When tetragonal Cu2InO4 (I41/a) is calculated with DFT-r2SCAN, the VB1–VB2 splitting in the spin channel of the VBM is 0.96 eV.
We ran DFT-HSE06 on triclinic Ag2CuZnCl6 (P1) and found that its calculated direct gap Eg^dir is 1.69 eV.